Relaxed structures from a DFT study of gaseous SnMe3(NiPr2); name: (diisopropylamido)trimethyltin

They can include metastable forms and fragments. An ion may have rearranged or come apart. Learned potentials proposed many of the starting structures.

The neutral form of SnMe3(NiPr2) (9 C, 23 H, 1 N and 1 Sn atoms, singlet), relaxed in ωB97X-D3(BJ):
34
pbc="F F F"
Sn 0.845 0.822 -1.046
C 2.852 0.669 -0.32
H 3.158 -0.386 -0.258
H 2.941 1.115 0.681
H 3.546 1.19 -0.998
C 0.246 2.867 -1.084
H -0.778 2.963 -1.473
H 0.284 3.321 -0.083
H 0.922 3.432 -1.743
C 0.744 -0.005 -3.008
H 1.318 -0.941 -3.081
H 1.159 0.707 -3.737
H -0.301 -0.213 -3.282
C -1.849 -2.316 -0.182
C -0.433 -1.725 -0.157
C 0.473 -2.488 0.821
N -0.447 -0.279 0.062
C -0.94 0.189 1.357
C -2.122 1.149 1.184
C 0.161 0.817 2.221
H -1.825 -3.389 -0.434
H -2.466 -1.793 -0.928
H -2.345 -2.218 0.798
H -0.016 -1.881 -1.167
H 0.108 -2.401 1.858
H 1.5 -2.09 0.791
H 0.512 -3.562 0.574
H -1.315 -0.688 1.91
H -2.53 1.469 2.157
H -1.813 2.051 0.633
H -2.924 0.663 0.609
H 0.559 1.732 1.751
H -0.222 1.104 3.215
H 0.998 0.116 2.359

The cation of SnMe3(NiPr2) (9 C, 23 H, 1 N and 1 Sn atoms, charge +1, doublet), relaxed in ωB97X-D3(BJ):
34
pbc="F F F"
Sn 0.619 1.155 -1.18
C 0.681 3.067 -0.284
H 1.501 3.139 0.443
H -0.266 3.338 0.201
H 0.871 3.795 -1.087
C -0.868 0.886 -2.657
H -0.885 -0.153 -3.014
H -1.856 1.151 -2.257
H -0.654 1.543 -3.514
C 2.521 0.323 -1.574
H 3.109 0.261 -0.647
H 3.058 0.976 -2.277
H 2.443 -0.676 -2.024
C -1.481 -2.321 -0.317
C -0.071 -1.719 -0.25
C 0.895 -2.549 0.608
N -0.111 -0.342 0.232
C -0.654 -0.077 1.555
C -1.918 0.78 1.404
C 0.419 0.601 2.414
H -1.415 -3.317 -0.777
H -2.15 -1.703 -0.934
H -1.927 -2.441 0.681
H 0.331 -1.679 -1.274
H 0.531 -2.663 1.64
H 1.897 -2.096 0.632
H 0.984 -3.553 0.168
H -0.93 -1.034 2.021
H -2.344 0.972 2.4
H -1.691 1.752 0.941
H -2.679 0.268 0.798
H 0.695 1.586 2.011
H 0.025 0.75 3.43
H 1.323 -0.022 2.486

The anion of SnMe3(NiPr2) (9 C, 23 H, 1 N and 1 Sn atoms, charge -1, doublet), relaxed in ωB97X-D3(BJ):
34
pbc="F F F"
Sn 1.348 0.612 -0.671
C 3.477 1.281 -1.21
H 4.125 0.405 -1.381
H 3.905 1.89 -0.394
H 3.43 1.889 -2.133
C 0.52 2.638 -0.75
H -0.491 2.612 -1.188
H 0.457 3.125 0.238
H 1.169 3.257 -1.394
C 0.869 -0.067 -2.693
H 1.452 -0.955 -2.991
H 1.11 0.747 -3.4
H -0.205 -0.3 -2.774
C -1.916 -2.344 -0.354
C -0.517 -1.779 -0.041
C 0.15 -2.587 1.09
N -0.543 -0.338 0.148
C -1.169 0.101 1.385
C -2.237 1.17 1.104
C -0.18 0.612 2.45
H -1.878 -3.425 -0.582
H -2.345 -1.814 -1.219
H -2.603 -2.208 0.5
H 0.096 -1.956 -0.943
H -0.411 -2.503 2.037
H 1.171 -2.21 1.261
H 0.21 -3.661 0.835
H -1.706 -0.751 1.852
H -2.756 1.487 2.029
H -1.776 2.057 0.645
H -2.984 0.777 0.396
H 0.353 1.503 2.083
H -0.702 0.886 3.386
H 0.578 -0.153 2.677

The neutral form of SnMe2(NiPr2) (8 C, 20 H, 1 N and 1 Sn atoms, doublet), relaxed in ωB97X-D3(BJ):
30
pbc="F F F"
Sn 1.723 0.884 -0.209
C 2.863 0.234 1.507
H 3.343 -0.742 1.344
H 3.647 0.976 1.724
H 2.191 0.163 2.377
C 1.236 2.961 0.13
H 0.723 3.059 1.1
H 0.589 3.368 -0.66
H 2.164 3.551 0.159
C -2.017 1.229 0.126
C -1.25 0.201 -0.714
C -1.022 0.709 -2.142
N -0.005 -0.193 -0.047
C 0.125 -1.614 0.293
C -0.905 -2.037 1.347
C 0.099 -2.543 -0.929
H -2.209 0.833 1.134
H -1.434 2.156 0.233
H -2.983 1.485 -0.34
H -1.888 -0.694 -0.795
H -1.978 0.942 -2.639
H -0.489 -0.044 -2.742
H -0.418 1.632 -2.142
H 1.117 -1.729 0.761
H -1.934 -1.973 0.959
H -0.834 -1.388 2.234
H -0.735 -3.08 1.662
H -0.872 -2.502 -1.449
H 0.882 -2.253 -1.648
H 0.271 -3.59 -0.632

The cation of SnMe2(NiPr2) (8 C, 20 H, 1 N and 1 Sn atoms, charge +1, singlet), relaxed in ωB97X-D3(BJ):
30
pbc="F F F"
Sn 1.434 0.997 0.275
C 1.685 2.712 -0.911
H 2.235 2.43 -1.822
H 0.713 3.135 -1.193
H 2.274 3.452 -0.352
C 2.804 0.394 1.751
H 3.188 -0.608 1.509
H 2.299 0.355 2.727
H 3.638 1.107 1.797
C -1.975 1.315 -0.518
C -1.174 0.072 -0.901
C -0.63 0.138 -2.327
N -0.086 -0.183 0.072
C -0.188 -1.4 0.918
C -1.429 -1.362 1.809
C -0.108 -2.672 0.073
H -2.377 1.227 0.502
H -1.348 2.223 -0.564
H -2.818 1.466 -1.209
H -1.847 -0.796 -0.84
H -1.448 0.259 -3.052
H -0.078 -0.78 -2.579
H 0.046 1.001 -2.459
H 0.694 -1.388 1.58
H -2.358 -1.396 1.219
H -1.446 -0.452 2.429
H -1.435 -2.234 2.48
H -0.97 -2.767 -0.606
H 0.811 -2.687 -0.533
H -0.106 -3.557 0.725

The anion of SnMe2(NiPr2) (8 C, 20 H, 1 N and 1 Sn atoms, charge -1, singlet), relaxed in ωB97X-D3(BJ):
30
pbc="F F F"
Sn 1.603 1.267 -0.671
C 1.984 -0.273 -2.242
H 1.228 -0.22 -3.045
H 2.974 -0.09 -2.7
H 1.985 -1.298 -1.831
C 3.053 0.353 0.747
H 2.939 -0.744 0.816
H 2.928 0.778 1.758
H 4.085 0.566 0.414
C -1.354 2.175 1.179
C -1.393 0.958 0.241
C -1.921 1.377 -1.145
N -0.101 0.299 0.187
C -0.1 -1.133 0.392
C -0.452 -1.528 1.84
C -0.963 -1.925 -0.611
H -1.059 1.86 2.192
H -0.602 2.896 0.819
H -2.333 2.688 1.233
H -2.141 0.258 0.666
H -2.92 1.849 -1.083
H -1.986 0.505 -1.814
H -1.224 2.099 -1.603
H 0.938 -1.467 0.23
H -1.481 -1.224 2.102
H 0.238 -1.024 2.534
H -0.378 -2.62 1.997
H -2.035 -1.683 -0.503
H -0.658 -1.682 -1.64
H -0.853 -3.015 -0.462
